When VMn$_{3}$Se$_{8}$ (P$\bar{3}$m1) is calculated with r2SCAN+rVV10, the net magnetic moment is 0.8 μB/atom. We ran GGA-PBEsol on HgAg$_{2}$GeSe$_{3}$Te (Cm) and found that its shear modulus (Hill average) is 14.22 GPa, its Young's modulus (Hill average) is 38.70 GPa, its Poisson's ratio (Hill average) is 0.361, its longitudinal speed of sound in a polycrystal is 3.159 km/s, its transverse speed of sound in a polycrystal is 1.473 km/s and its elastic Debye temperature is 164.5 K.